orthorhombic Nb$_3$HfC$_2$N$_2$ (Pmmm, No. 47)
functional: PET-MAD-S 1.6 (machine-learned potential)
volume: 11 Å³/atom

orthorhombic NiNbSi (Imma, No. 74)
functional: BEEF-vdW
enthalpy of formation: -0.6 eV/atom

orthorhombic ScCa$_2$C$_3$ (Immm, No. 71)
functional: optB86b-vdW
density of states N(E) averaged over approximately E$_F$ ± 0.2 eV: 0.345 states/eV per atom

Mg4GeSe5 (I4/m), +1% biaxial strain in the (001) plane
functional: r2SCAN
lattice constant a: 8.810 Å
cell length c: 5.482 Å
crystal density: 4.408 g/cm³
average nearest-neighbor distance ⟨d$_{NN}$⟩: 2.741 Å
shortest Se nearest-neighbour distance: 2.741 Å
longest Se–neighbour distance in the first coordination sphere: 2.832 Å